DFT results

BN in F-43m, interstitial Cl, charge +1; r²SCAN (remark: rough, as a distortion around the defect is nearly unstable); on-site force constant of Cl (softest direction): 19.6 eV/Å²; on-site force constant of Cl (intermediate direction): 30.4 eV/Å²; on-site force constant of Cl (stiffest direction): 79.6 eV/Å²
wurtzite AlN in P63mc, Bi on Al's site, charge +2; r²SCAN + T-matrix (remark: not checked against measurements; the defect's scattering is probably a little low; a charged defect's resonance can depend on the cell's size); lowest resonant phonon-scattering frequency (sharp or broad, from the scattering phase shifts): 3.0 THz
a-Ga-Zn-O (cation ratio Ga:Zn = 1:2), Zn atom (bonded to 4 O; 3.74 Å from the defect) at an O vacancy with one H 2.4 Å away (charge -1; as H on metal; the missing O was bonded to 1 Ga and 3 Zn; the metals nearest to the vacant site are Zn at 1.6 Å, Ga at 1.8 Å, Zn at 2.0 Å, Zn at 2.5 Å and Zn at 3.5 Å); LAK on r²SCAN geometries (remark: such values missed their lab check; a learned potential made the glass; metals trap two of the electrons, and in HSE06 such forms are almost never as stable as charge +1); quadrupole coupling C_Q of ⁶⁷Zn: 24.9 MHz
reaction Ir(MeCp)(cod)* → Ir(cyclo[C(CH2)CHCHCHCH])(cod)* + H* on Ir(211) precovered with 7.7 O per nm², 1.82 nm² cell, cod: 1,5-cyclooctadiene; harmonic transition-state theory on optB88-vdW//rev-vdW-DF2 (remark: the same calculation in rev-vdW-DF2 missed its lab check on clean surfaces' barriers; an adsorbed state may be short-lived; may be too fast, as any rise to the separated fragments isn't counted); log10 of the forward rate constant in s⁻¹ (200 °C): -2.5; log10 of the forward rate constant in s⁻¹ (300 °C): -0.2; log10 of the forward rate constant in s⁻¹ (400 °C): 1.4
(010)-oriented monoclinic HfO2 between (110)-oriented molybdenum electrodes with an additional 5.6 oxygen atoms per square nanometre, O atom (bonded to 1 Mo at 2.01 Å and 2 Hf at 2.03 to 2.05 Å; 2.9 Å from the defect's centre; 1.9 Å into the monoclinic HfO2(010) from the electrode's outer plane) at N on O's site (1.7 Å into the monoclinic HfO2(010) from the electrode's outer plane) in a stack; LAK ΔSCF on r²SCAN geometries (remark: atoms' shifts narrowly missed their lab check; one small model of the interface; the oxide's binding energies are probably too high); core-level O 1s binding energy (from the Fermi level, calibrated to one measured line): 529.84 eV
ferroelectric orthorhombic hafnium(IV) oxide, complex of substitutional Sr on the Hf site and substitutional Ta on the Hf site, charge 0, spin 1/2, about C1 symmetry, nucleus: Hf with 7 O at 2.03 to 2.27 Å, 4.0 Å from the atom with the most spin; HSE06 (remark: this charge is never the stable one; the electron may be partly the host's own); net spin on the atom (in its Voronoi cell): 0.008 electrons; net p spin on the atom (in its PAW sphere): 0.002 electrons; net d spin on the atom (in its PAW sphere): 0.004 electrons
uncovered (110) face of molybdenum, O atom (bonded to C and Si) of intact adsorbed (3-aminopropyl)triethoxysilane, θ = 0.65 nm⁻²; RPBE ΔSCF on r²SCAN+rVV10 geometries (remark: its lab check passed, but had no case like this; the hole is probably overscreened in this small cell; a charge-transfer final state, so the main line may lie higher); core-level O 1s binding energy (from the Fermi level, calibrated to one measured line): 532.92 eV
Si(100)-(2×1):H, one H per surface dimer atom, reaction Si-H* + NiCp2 → Si-Ni(C5H5)* + CpH (ligand exchange on a hydrogen-ended surface), 1.18 nm² surface cell; r²SCAN+rVV10 (remark: not checked against measurements); adsorption energy before reaction (negative if bound): -0.49 eV; reaction energy (from the separated reactants to the separated products): -0.03 eV; reaction energy (from the separated reactants to the adsorbed products, before desorption): 0.01 eV
bilayer of WSSe (S-W-Se from the bottom) on WSSe (Se-W-S from the bottom) in AbA AbA stacking, layers pressed together at 8 GPa, registry given from bottom to top, anions as capital letters; HSE06-D3(BJ) on r²SCAN+rVV10 geometries (remark: not checked against measurements; sensitive to the layer spacing, which this method didn't relax); energy (enthalpy) relative to AbA BcB stacking: 405.94 meV per unit cell
the gas-phase ion-pair formation e⁻ + RuH(hfac)(CO)2 → Ru(hfac)(CO)2⁺ + H⁻ + e⁻, hfac: hexafluoroacetylacetonato; r²SCAN-D4//ωB97X-D3(BJ) (remark: not checked against measurements); thermochemical threshold energy at 0 K: 10.64 eV
GaAlAs2 (space group P-4m2) with 12.5% of the Al atoms replaced by C (1.4×10²¹ cm⁻³), neutral dopants arranged periodically in an ordered alloy, fixed undoped r2SCAN cell, without spin-orbit interaction; r²SCAN (remark: not checked against measurements); energy of the conduction valley at Γ relative to the band edge (undoped host): 0.074 eV; energy of the conduction valley at 0.94 of the way from Γ to M relative to the band edge (undoped host): 0.303 eV; change on doping in the energy of the conduction valley at 0.94 of the way from Γ to M relative to the band edge: 0.048 eV
diamond-cubic germanium, substitutional Cu dopant, at the measured lattice, charge 0, spin 1/2, about Cs symmetry, nucleus: Cu with 4 Ge at 2.30 to 2.38 Å, part of the defect and with the most spin; PBEsol on HSE06 geometries (remark: probably depends on the cell's size; sensitive to the k-mesh); net spin on the atom (in its Voronoi cell): 0.098 electrons
amorphous MgSiO3 network, one triplet O2 molecule, at one cell's bottleneck, in a ring of 2 Mg, 4 Si and 6 O atoms, centred 2 Å from the nearest atom of the undisturbed glass, closest contact O to O 2.31 Å, at the transition state; r²SCAN+rVV10 (remark: a learned potential made the glass; bonds of the glass change; the search can miss sites where the gas takes an electron or reacts; a lower path may be missing); Bader charge of the molecule: -0.15 e; share of the free molecule's spin that stays on it: 0.94; bond length in the molecule: 1.233 Å; largest displacement of an atom of the glass: 1.60 Å; strain energy of the glass: 1.21 eV; strain energy that stays once the gas is removed: 0.17 eV
tetragonal SrTiO3 in I4/mcm, Al on Ti's site next to F on O's site, charge +1, spin 1/2, on the O site with 4 Sr and 2 Ti at a mean 2.49 Å, about C1 symmetry, nucleus: Al with 5 O at 1.87 to 1.88 Å and 1 F at 2.00 Å, part of the defect, 1.87 Å from the atom with the most spin; PBEsol on HSE06 geometries (remark: some of the distortion may be the host's own); quadrupole coupling eQVzz/h of ²⁷Al: 7.05 MHz; net spin on the atom (in its Voronoi cell): -0.007 electrons
amorphous In-Ga-Zn oxide (In:Ga:Zn = 1:1:4), O atom (bonded to 1 In and 2 Ga; 3.22 Å from the defect) at interstitial H (charge -1; as a hydroxyl; nearest metals Ga at 2.4 Å, Ga at 2.6 Å, Ga at 2.6 Å, Zn at 2.7 Å and Zn at 2.8 Å); r²SCAN (remark: such values missed their lab check; a learned potential made the glass; it may ionize in a larger cell; metals trap two of the electrons, and in HSE06 such forms are almost never as stable as charge +1; includes a lasting rearrangement of the glass); quadrupole coupling C_Q of ¹⁷O: 4.74 MHz; field-gradient asymmetry η: 0.21
HBr on the fluorinated (111) surface of bixbyite In2O3 carrying 10.1 F atoms per nm², undissociated, 0.56 molecules/nm²; ωB97M-V//r²SCAN+rVV10 (remark: not checked against measurements; one of several forms of this termination; at best metastable, as a reacted form is lower in r2SCAN+rVV10); adsorption energy (negative if bound): -0.57 eV